DFT results

LDA predicts that KAg3F6 (Cmmm) has a ΔE_f of -1.61 eV per atom.
GAM predicts that Hf5C4As (Immm) has a calculated bandgap of 0.00 eV.
PET-OMAD-S (machine-learned potential) predicts that In4AlN3P2 (Cm) has a mean atomic volume of 17.6 Å^3/atom.
r²SCAN gives Ga6PAs5 (Cm) ((010) plane strained biaxially by -1%) a mean atomic volume of 22.0 Å^3/atom.
PBEsol predicts that La3CoAlS7 (P6_3) (spin polarisation off) has a calculated bandgap of 0.00 eV.
r²SCANh gives Na2HCl (P4/mmm) a calculated direct band gap of 5.087 eV and a median photon energy hν for optical transitions of 8.989 eV.
r²SCAN gives CaB4O7 (Cmcm) (+3.6% biaxial strain in (001), no Poisson relaxation) a mean nearest-neighbour distance of 1.529 angstrom, a shortest B nearest-neighbour distance of 1.398 angstrom and a distance from B to its farthest first-shell neighbor of 1.814 angstrom.
PBEsol predicts that ordered Mg0.8Zn0.2S (R-3m) has an incompressibility of 83 GPa.
r²SCAN gives FeCu2 (P2_1/m) (remark: not the ground state) a net magnetic moment μ of 0.00 μB per atom.
r²SCAN predicts that alpha-MnMoO4-type CrVO4 (C2/m) (at 1.5 GPa) has a lattice parameter along the a axis of 9.769 angstrom, a b-axis length of 8.813 angstrom, a unit-cell parameter c of 6.812 angstrom, a ρ of 3.967 g cm⁻³, a mean nearest-neighbour distance of 1.745 angstrom and a shortest Cr nearest-neighbour distance of 1.898 angstrom.
GLLB-SC gives ZnGa2SeTe3 (P1) (P1 ordering, 42% unlike pairs) a calculated bandgap of 1.47 eV.
LDA gives AuCu2GeTe4 (P1) (remark: doubtful: it includes the strain energy of another functional's geometry) an energy relative to the I-42m ordering of 4.354 meV atom⁻¹.